Ru(0001), with a quarter layer of O in hcp hollows (2×2), surface Ru atom (bonded to 9 Ru, and to N of the adsorbate; 1.1 Å below the adsorbate-free surface's top heavy atom) beside reacted SiH2(NMe2)2 (split into C4H12N2Si (on O and Ru) and 2 × H (on Ru)), coverage 0.99 per nm² by r²SCAN on r²SCAN+rVV10 geometries (remark: other products may be lower) => Bader charge of Ru (ground state) 0.14 e, Bader charge of Ru (with the core hole, counting its charge) -0.16 e
pristine RuAl(110), surface Ru atom (bonded to 6 Al and 4 Ru, and to C and O of the adsorbate; 0.1 Å above the adsorbate-free surface's top heavy atom) beside intact adsorbed acetic acid, coverage 1.00 per nm² by r²SCAN on r²SCAN+rVV10 geometries => Bader charge of Ru (ground state) -1.19 e, Bader charge of Ru (with the core hole, counting its charge) -1.17 e